Calculated properties

Crystal, Case, Method, Remark, Result
V_In near the interface of coherently strained In0.5Ga0.5As on InP(001), "5.1 Å into the In0.5Ga0.5As from interface 1, at a site bonded to 4 As", HSE06, one site in one model; one charge is only metastable; the defect moves or rebonds away from this site; not converged with the cell's size; this method missed its lab check; includes rebonding, vertical level above valence band of In0.5Ga0.5As (charge +2 to +1) 0.43 eV; relaxation energy after the vertical transition (charge +2 to +1) 0.67 eV; mass-weighted displacement ΔQ between the charge states (+2/+1) 33.8 amu^½ Å
zinc-blende gallium phosphide, "O(P)–Te(P) center, charge +1, spin 1/2, about C1 symmetry, nucleus: Ga with 1 O at 1.95 Å, 2 P at 2.34 to 2.37 Å and 1 Te at 2.67 Å, 3.76 Å from the atom with the most spin", DD-PBE0 on HSE06 geometries, this charge is never the stable one, net spin on the atom (in its Voronoi cell) 0.039 electrons
inward F transport at the tetragonal MoSi2(110) surface terminated by both Mo and Si, "1.9 F atoms/nm², from its most stable site on the surface to that 2.15 to 4.3 Å deep", rev-vdW-DF2 + harmonic transition-state theory, "not checked against measurements; rough, as the saddle is mainly a motion of other atoms; the saddle leads to a state with a displaced host atom", log10 of the rate constant in s⁻¹ (200 °C) -46.3; log10 of the rate constant in s⁻¹ (300 °C) -36.2; log10 of the rate constant in s⁻¹ (400 °C) -29.1
non-crystalline In–Ga–Zn oxide with [In]:[Ga]:[Zn] = 1:3:6, "O atom (bonded to 2 Ga and 1 Zn; to 2 Ga and 2 Zn without the defect; 3.24 Å from the defect) at an O vacancy (charge 0; the missing O was bonded to 1 Ga and 3 Zn; nearest metals Zn at 1.7 Å, Zn at 1.7 Å, Zn at 1.9 Å, Ga at 2.1 Å and Ga at 3.3 Å)", LAK on r2SCAN geometries, such values missed their lab check; a learned potential made the glass, quadrupole coupling C_Q of ¹⁷O 3.68 MHz